When rhombohedral Zn3BeS4 (zinc beryllium sulfide) in R3m, rhombohedral is calculated with Boltzmann equation in r²SCAN, the share of the lattice thermal conductivity that is tunnelling between modes at 300 K by the Boltzmann equation in r2SCAN is 1.81 %, the ratio of the best direction's lattice thermal conductivity to the worst's at 300 K by the Boltzmann equation in r2SCAN is 1.14, the lattice thermal conductivity in r2SCAN at 300 K in the worst direction is 16.9 W/(m K), the mean width of the phonons, as a share of their frequency, at 300 K by the Boltzmann equation in r2SCAN is 1.16 % and the mean lattice thermal conductivity at 300 K by the Boltzmann equation in r2SCAN is 18.48 W/(m K). When CuAu-ordered AlAs2Ga in P-4m2, tetragonal is calculated with Boltzmann equation in r²SCAN+rVV10, the share of the lattice thermal conductivity that is tunnelling between modes at 300 K by the Boltzmann equation in r2SCAN is 0.00 %, the ratio of the best direction's lattice thermal conductivity to the worst's at 300 K by the Boltzmann equation in r2SCAN is 1.17, the lattice thermal conductivity in its worst direction at 300 K by the Boltzmann equation in r2SCAN is 40.15 W/(m K), the mean width of the phonons, as a share of their frequency, at 300 K by the Boltzmann equation in r2SCAN is 0.30 % and the mean lattice thermal conductivity in r2SCAN with dispersion forces at 300 K is 44.6 W/(m K). Experimentally, Al0.5Ga0.5As (alloy, F-43m) has a thermal conductivity of 11 W/(m K) (alloy). We ran Boltzmann equation in r²SCAN on tetragonal Sc2WO6 (scandium tungsten oxide) in P42/mnm, tetragonal and found that its share of the lattice thermal conductivity that is tunnelling between modes at 300 K by the Boltzmann equation in r2SCAN is 6.16 %, its ratio of the lattice thermal conductivity in r2SCAN at 300 K in the best direction to that in the worst is 1.09, its lattice thermal conductivity in r2SCAN at 300 K in the worst direction is 9.58 W/(m K), its mean width of the phonons, as a share of their frequency, in r2SCAN at 300 K is 2.3 % and its mean lattice thermal conductivity at 300 K by the Boltzmann equation in r2SCAN is 10.15 W/(m K). We ran Boltzmann equation in r²SCAN on CuGeAsTe in R3m and found that its share of the lattice thermal conductivity that is tunnelling between modes at 300 K by the Boltzmann equation in r2SCAN is 0.00 % and its mean width of the phonons, as a share of their frequency, in r2SCAN at 300 K is 0.8 %.